Calculated properties

RPBE//rev-vdW-DF2 run on decomposition step of surface-bound cyclic CCHCH(O)CHCHCH to cyclic CCCH(O)CHCHCH plus adsorbed H on Ru(10-15) (remark: not checked against measurements) finished: reaction energy at infinite separation of the adsorbed species = -0.36 eV